r2SCAN+rVV10 predicts that Si4B28O29S14 (P3) has a magnetic moment of 0.00 Bohr magnetons per atom.

HSE06+D3 gives rhombohedral Bi₃LaO₂Se₄ (#160) a magnetic moment of 0.00 Bohr magnetons per atom.

optB86b-vdW gives Au4P2S6 (P1) a magnetic moment of 0.00 Bohr magnetons per atom.

DFT-r2SCAN gives rhombohedral NbEuO₄ (#166) (remark: the magnetic order is undecided) a magnetic moment of 1.00 Bohr magnetons per atom.

DFT-r2SCAN gives cubic Ag₂Na (#227) a magnetic moment of 0.00 Bohr magnetons per atom.

DFT-r2SCAN gives hexagonal AuIr₂Ho₆ (#174) (remark: 4f moments left out) a magnetic moment of 0.00 Bohr magnetons per atom.

DFT-PBE gives tetragonal In₆Pt₂Rh₃ (#123) a magnetic moment of 0.00 Bohr magnetons per atom.

DFT-r2SCAN gives triclinic CrNaRbN₂ (#2) a magnetic moment of 0.00 Bohr magnetons per atom.

DFT-r2SCAN gives orthorhombic InLaO₃ (#62) a magnetic moment of 0.00 Bohr magnetons per atom.

HSEsol predicts that Tl2Cu2GeTe4 (Fmm2) has a magnetic moment of 0.00 Bohr magnetons per atom.

r2SCAN+U gives K2CuNiF6 (I4/mmm) a magnetic moment of 0.00 Bohr magnetons per atom.

r2SCAN+U gives BaMn3O4 (C2/m) a magnetic moment of 0.00 Bohr magnetons per atom.

DFT-r2SCAN predicts that KCdAlAs2 (I-4m2) has a magnetic moment of 0.00 Bohr magnetons per atom.

DFT-PBE predicts that rhombohedral LuCl₃ (#148) has a magnetic moment of 0.00 Bohr magnetons per atom.

r2SCAN+rVV10 gives rhombohedral DyLiK₂Cl₆ (#146) (remark: 4f moments left out) a magnetic moment of 0.00 Bohr magnetons per atom.

DFT-HSE06 predicts that MgCaSi₂O₆ diopside has a magnetic moment of 0.00 Bohr magnetons per atom.